Calculated properties

DFT (r2SCAN) run on MgCdSi2As4 (Ama2) finished: formation energy per atom = -0.20 eV per atom
GW (G0W0@PBE) run on zinc-blende CdSe (F-43m) finished: theoretical band gap = 1.27 eV [expt.: band gap 1.7 eV (sphalerite, 300 K, direct)]
r2SCAN+D3(BJ)-ATM run on C2Cl4N3P (Cmcm), at 4 GPa finished: cell volume per atom = 16.3 Å3/atom
revPBE0 run on CsPbBr3 (Cmcm), +1% uniaxial strain along [100] finished: theoretical lowest direct bandgap = 4.493 eV
DFT (PBEsol) run on hafnium zirconate (P-4m2) finished: cell volume per atom = 10.9 Å3/atom
rVV10 run on C6H2Br4 (P2_1/c) (remark: doubtful) finished: conduction-band effective mass = 1.54 mₑ
HSE12s+SOC run on YIr2Zn3 (P6/mmm) finished: theoretical band gap = 0.00 eV
PET-OMat-S (machine-learned potential) run on HfTaS2Se2, nanosheet, biaxial strain ε∥ = +1.2% finished: energy difference ΔE with respect to the unstrained lattice = 2.861 meV atom⁻¹, avg. in-plane σ2D (tension > 0) = 1.021 N/m
hybrid DFT (HSE06) run on NiPtAg4Cu10 (Pm), +3% uniaxial strain along [001] finished: theoretical band gap = 0.00 eV
optB88-vdW run on LaCo (P6_3/mmc) (remark: doubtful) finished: net spin moment = 0.23 μB/atom
DFT (PBEsol) run on InGa4P2As3 (Imm2) finished: formation energy per atom = -0.30 eV per atom
DFT-LDA run on pyrite-type platinum dinitride, (111) in-plane biaxial strain of -1% finished: cell volume per atom = 9.0 Å3/atom